formula; space group; system; experiment; theory; net magnetic moment [μB/atom]
tetragonal Co2FeAl; P4/mmm; (110) face, 4.0 Å thin film; -; DFT (PBE); 1.29
NiAs-type CrTe; P63/mmc; -; saturation moment per atom = 1.2 μB (extrapolated to 0 K); WC; 1.96
tetragonal FeCoNi2; P4mm; -; -; DFT-LDA; 1.30
rhombohedral FeAl; R-3m; -; -; DFT (PBEsol); 0.34
monoclinic Pd2Ni3; C2/m; (100) face, 11.2 Å thin film; -; DFT (PBE); 0.58
tetragonal Fe2Co3; I4/mmm; (001) face, 7.1 Å thin film; -; DFT (PBE); 2.13
TiCrO4; Pmn21; (100) surface, 5.8 Å film; -; WC; 0.33
hexagonal Fe3Sn; P63/mmc; (0001) face, 8.5 Å thin film; -; DFT (PBE); 1.75
CsCl-type CeTe; -; (110) face, 10.6 Å thin film; -; DFT-LDA; 0.63
orthorhombic LuFe2B2C; Fmmm; -; -; SCAN; 0.55
CsCl-type CoFe; -; (110) face, 4.0 Å thin film; -; DFT (PBE); 2.30
rhombohedral Fe2Co2PdPtNi2; R3m; -; -; DFT (PBEsol); 1.38